Computed values

| compound | system | theory | net spin on all the C atoms [electrons] | net spin on all the N atoms [electrons] | net spin on all the Si atoms [electrons] | net spin on all the Ti atoms [electrons] |
|---|---|---|---|---|---|---|
| 4H-silicon carbide | N<sub>i</sub>-Ti<sub>Si</sub>, 4H, k site of the Si sublattice, charge state 0 with S = 1/2, near-Cs symmetry | r2SCAN on HSE06 geometries | 0.35 | 0.47 | 0.18 | -0.01 |